First-principles data

| Formula | Space group | System | Theory | Remark | Result |
|---|---|---|---|---|---|
| HgCu$_2$SiS$_4$ | No. 31 | - | PET-OMAD-S (machine-learned potential) | - | enthalpy of formation -0.44 eV per atom |
| Cd$_4$Cu intermetallic | No. 139 | lattice fixed to that of Au$_4$Cu | r²SCAN | - | lowest optical phonon frequency at Γ (imaginary shown as negative) 65.31 cm-1 |
| LuScAsTe | R3m | - | HSE | - | lowest optical phonon frequency at Γ (imaginary shown as negative) 106.7 cm-1 |
| Cd$_6$Se$_2$TeS$_3$ | No. 1 | - | HSE | - | calculated band gap 1.65 eV |
| AgIn$_2$ intermetallic | No. 225 | - | HSE | - | enthalpy of formation -0.04 eV per atom |
| Na2AgNbO4 | I-42m | - | HSE | - | electron band mass 0.64 m0 |
| potassium lutetium oxide (KLuO$_2$) | No. 194 | - | HSE | - | cell volume per atom 15.4 Å³/atom |
| ScNi$_3$Al$_4$ intermetallic | No. 229 | - | WC | doubtful: it includes the strain energy of another functional's geometry | energy of mixing ΔE$_{mix}$ (reference states: ScAl and NiAl, both in space group Pm$\bar{3}$m) 305.9 meV per atom |
| HfSiGe$_2$O$_8$ | No. 47 | - | PET-MAD-S 1.6 (machine-learned potential) | - | cell volume per atom 9.9 Å³/atom |
| Ba2SnO4 | Pbam | - | HSE | - | calculated minimum direct band gap 4.029 eV |
| magnesium cadmium zinc sulfide (MgCd$_2$ZnS$_4$) | No. 25 | - | r²SCAN | - | enthalpy of formation -1.07 eV per atom |
| Rb$_4$SSe | No. 123 | - | GGA-PBEsol | - | elastic constant C$_{33}$ 29.18 GPa; elastic constant C$_{44}$ 6.46 GPa; ν$_{VRH}$ 0.302; v$_L$ (polycrystal) 2.896 km s⁻¹; isotropic aggregate V$_S$ 1.542 km s⁻¹; Debye temperature derived from elastic moduli 150.3 K |
| Sr$_4$MgAg intermetallic | No. 123 | - | GGA-PBEsol | - | cell volume per atom 38.1 Å³/atom |
| BaPdAg$_2$ intermetallic | No. 166 | - | GGA-PBEsol | - | lowest optical phonon frequency at Γ (imaginary shown as negative) 45.80 cm-1 |
| GaBAsSb | No. 25 | - | GGA-PBEsol | - | K$_0$ 81 GPa |
| TiTa2W3 | P2/m | - | GGA-PBEsol | without LO-TO splitting | highest phonon wavenumber at q = 0 (without LO–TO splitting) 250 cm-1 |
| Mg$_4$Te$_3$Se | No. 215 | - | GGA-PBEsol | - | enthalpy of formation -0.91 eV per atom |
| layered CrLiO$_2$ | - | - | vdW-DF-cx | - | magnetic moment per atom 0.75 μ_B/atom |
| zinc cadmium aluminum telluride (ZnCd$_2$Al$_2$Te$_6$) | No. 1 | - | r²SCAN | - | directional harmonic mean hole mass ⟨1/m$_h$*⟩⁻¹ 0.789 m0 |
| LiBaSF | P4/nmm | - | GGA-PBEsol | doubtful | directional harmonic mean hole mass ⟨1/m$_h$*⟩⁻¹ 1.038 m0 |
| BaSb$_2$Al$_2$O$_7$ | No. 155 | uniaxial strain ∥ [11$\bar{2}$0]: +1.2% | r²SCAN | - | static dielectric constant κ 8.3 |
| titanium hafnium aluminum carbide (TiHf$_4$AlC$_2$) | No. 187 | - | HSE | - | enthalpy of formation -0.64 eV per atom |
| BaMgPt2Al | I-4m2 | - | GGA-PBEsol | - | elastic constant C$_{33}$ 127.4 GPa; elastic constant C$_{44}$ 32.16 GPa; unscreened plasma energy averaged over polarisation directions 4.717 eV; ħω_p,ab 4.780 eV; ħω_p,c 4.588 eV; product of resistivity and electron mean free path, averaged over directions 14.68 10⁻¹⁶ Ω m² |
| YCuAs | P63/mmc | - | HISS | - | calculated band gap 0.00 eV |